DFT results

[GGA-PBEsol] (0001) Li5Sn2 surface [#166], film 19.8 angstroms in thickness: calculated bandgap = 0.00 eV
[r2SCAN+rVV10] TaWS2Se2 [#156], selenium-site antimony (Sb_Se) (next to 3 W), on 1 of 8 sublattice sites: energy of substitution = 2.27 eV
[GGA-PBEsol] SnCdTe2 [R-3m], (11-20) surface, 4.4 Å film: γ_surf = 0.22 J/m2
[HSE06] YSc2InN4 [I4/mmm], neutral N vacancy (next to 1 In, 4 Sc and 1 Y), 32-atom cell (remark: doubtful): total magnetic moment per cell = 0.241 μB, largest local magnetic moment (spin contribution) = 0.017 μB
[rev-vdW-DF2] Sn2MgO3 [#67], nanosheet, 1L: mean nearest-neighbour distance = 2.115 Å, thickness excluding van der Waals radii = 2.288 Å, cell length a = 5.470 Å, b-axis lattice constant = 16.42 Å
[LDA] SnGeBr2I2 [P2/m], sheet, 3 layers: IP = 6.37 eV
[MACE-MPA-0 (machine-learned potential)] rock-salt LuBi [Fm-3m], (001) surface, 15.3 Å film: γ_surf = 0.44 J/m2
[PBE0@PBE] SnGeO4 [Cmmm], neutral Ge-on-Sn antisite, 24-atom cell: calculated widest band gap in the vicinity of the Fermi level = 3.199 eV, calculated highest occupied to lowest unoccupied eigenvalue gap = 3.199 eV
[revPBE] Ba [Im-3m]: νH = 0.191; vs observed: Poisson's ratio 0.28 (A2, 298 K)
[HSE06@PBE] SiGe [C2/c]: calculated bandgap = 1.05 eV; vs observed: Si0.5Ge0.5 (alloy, amorphous): optical gap 1.45 eV (film, hydrogenated a-Si,Ge:H, about 50 at.% Ge, glow discharge, Tauc plot)
[GGA-PBEsol] zinc-blende CdSe [F-43m], (110) surface, 4.3 Å film: conduction band minimum below the vacuum level = 3.84 eV; vs observed: CdSe (hexagonal, P63mc): electron affinity 4.95 eV
[PBE0] Bi2Ti4O11 [C2/m], Si substituting for Bi, 1 in 4 (remark: doubtful): calculated widest band gap in the vicinity of the Fermi level = 2.793 eV; vs observed: undoped Bi2Ti4O11 (monoclinic, C2/c): optical gap 3.24 eV (powder, UV-Vis diffuse reflectance)
[GGA-PBEsol] rhombohedral BiFeO3 [R3c], Co substituting for Fe, 1 in 6: calculated highest occupied to lowest unoccupied eigenvalue gap = 0.000 eV
[r2SCAN+D3(BJ)] In2BiP [#99]: near-Fermi-level density of states (DOS, window half-width ≈ 0.4 eV) = 0.253 states/eV per atom
[LDA] Ga2TeSe, sheet (remark: doubtful): IP = 5.49 eV
[GGA-PBE] CoSbS (cobalt antimony sulfide) [#198]: cell length a = 5.844 Å; vs observed: a = 5.844 Å (ullmannite type, high-pressure modification, 298 K)
[SevenNet-0+D3(BJ) (machine-learned potential)] rock salt sodium fluoride [#225], neutral lithium interstitial (Li_i), F-rich environment, 32 atoms per supercell: formation enthalpy = -0.48 eV
[r2SCAN+D3(BJ)-ATM] (11-20) ordered Sc0.5In0.5N surface [#156], film 7.1 angstroms in thickness: conduction band minimum below the vacuum level = 3.09 eV
[SevenNet-l3i5 (machine-learned potential)] W2MoCrN4 [#8]: mean atomic volume = 9.8 Å3/atom
[HSE06@PBE] (010) ordered Ga0.4Al0.6P0.4As0.6 surface [#8], film 7.9 angstroms in thickness: IP = 5.80 eV
[rVV10] ordered Sn0.5Ge0.5Sb2Te4 [#8], nanosheet, 2 ML: cleaving energy = 0.48 J/m2
[r²SCAN] kieserite-type MgH2SeO5: calculated bandgap = 4.05 eV
[r²SCAN] (100) WPt3 surface [#139], film 7.8 angstroms in thickness: electron work function = 5.44 eV
[PBE0@PBE] (11-20) Ga2AlN3 surface [#156], film 9.5 angstroms in thickness: conduction band minimum below the vacuum level = 3.14 eV